Calculated properties

Q: What does PBEsol ΔSCF on r2SCAN+rVV10 geometries give for a Cl atom (bonded to Ta; Cl-Ta 2.33 Å) of intact adsorbed TaCl5 on hydroxylated m-HfO2(-111) slab with 2.3 singly coordinated and 2.3 bridge-bonded OH groups per nm² of surface (coverage 0.76 per nm²) (remark: not checked against measurements; a bond of the surface opens)?
A: The Cl 2p3/2 core-level shift vs. the mean of the 5 Cl atoms bonded to Ta in gas-phase TaCl5 is -2.33 eV.

Q: What does HSE06 ΔSCF on r2SCAN+rVV10 geometries give for a Cl atom (in Cl3Si; bonded to Si; one of 3 alike) of reacted SiCl4 (split into Cl3Si (on Si) and Cl (on Si)) on bare Si(111), with adatoms and rest atoms (2×2) (coverage 0.65 per nm²) (remark: not checked against measurements; the real surface's full reconstruction is left out; other products may be lower)?
A: The Cl 2p3/2 core-electron binding energy shift (ΔCEBE) relative to Cl bound to Si in an isolated SiCl4 molecule is -2.14 eV.

Q: What does PBEsol ΔSCF on r2SCAN+rVV10 geometries give for a Cl atom (in Cl3Ti; bonded to Ti; one of 2 alike) of reacted TiCl4 (split into Cl3Ti (on F, O and Zn) and Cl (on Zn)) on fluorinated wurtzite ZnO(10-10) (F coverage 11.9 nm⁻²) (coverage 0.75 per nm²) (remark: not checked against measurements; the surface is metastable, as it has a lower form; other products may be lower)?
A: The Cl 2p3/2 core-electron binding energy shift (ΔCEBE) relative to Cl bound to Ti in an isolated TiCl4 molecule is -0.73 eV.

Task: estimate the RPBE ΔSCF on r2SCAN+rVV10 geometries result for a Cl atom (bonded to Ti of the surface; one of 2 alike) of reacted SOCl2 (split into OS (on Ti) and 2 × Cl (on Ti)) on clean (100)-oriented TiN surface (coverage 0.86 per nm²) (remark: not checked against measurements; other products may be lower).
Answer: ΔBE(Cl 2p3/2) vs. Cl bonded to S in SOCl2(g) (adsorbate-free surface work function Φ added) -5.88 eV

Q: What does PBEsol ΔSCF on r2SCAN+rVV10 geometries give for a Cl atom (in Cl3Si; bonded to Si) of the adsorbed product of the step SiCl3* → SiCl2* + Cl* (earlier: Si2Cl6 dissociates at its bond to SiCl3; SiCl3 = trichlorosilyl) on bare α-Al2O3 (0001) substrate (coverage 0.73 per nm²) (remark: not checked against measurements; the product may have lower forms)?
A: The Cl 2p3/2 core-electron binding energy shift (ΔCEBE) relative to Cl bound to Si in an isolated Si2Cl6 molecule is -2.30 eV.

Task: estimate the RPBE ΔSCF on r2SCAN+rVV10 geometries result for a Cl atom (bonded to Mo, and to Pt of the surface; Cl-Mo 2.73 Å, Cl-surface Pt 2.34 Å) of intact adsorbed MoO2Cl2 on pristine platinum (111) substrate (coverage 0.94 per nm²) (remark: not checked against measurements; partly dissociated, with a bond stretched by over 18%).
Answer: ΔBE(Cl 2p3/2) vs. Cl bonded to Mo in MoO2Cl2(g) (adsorbate-free surface work function Φ added) -3.37 eV

Q: What does PBEsol ΔSCF on r2SCAN+rVV10 geometries give for a Cl atom (bonded to 3 Mo of the surface; one of 4 alike) of reacted WCl6 (split into Cl2W (on Mo) and 4 × Cl (on Mo)) on bare Mo(110) (coverage 0.89 per nm²) (remark: not checked against measurements; other products may be lower)?
A: The ΔBE(Cl 2p3/2) vs. Cl bonded to W in WCl6(g) (adsorbate-free surface work function Φ added) is -1.52 eV.

Q: What does RPBE ΔSCF on r2SCAN+rVV10 geometries give for a Cl atom (bonded to In) of intact adsorbed InCl3 on Ir(111) with a quarter monolayer of O adsorbed at fcc hollows in a (2×2) pattern (coverage 0.98 per nm²) (remark: not checked against measurements; partly dissociated, with a bond stretched by over 18%)?
A: The ΔBE(Cl 2p3/2) vs. Cl bonded to In in InCl3(g) (adsorbate-free surface work function Φ added) is -2.54 eV.